{"compound": "BaMnS₂", "space_group": "No. 62", "system": "element: S", "method": "r2SCAN, with a core hole", "mean S 2p3/2 binding energy with a core hole [eV]": 160.50, "range of the S 2p3/2 binding energies over the sites [eV]": 0.03}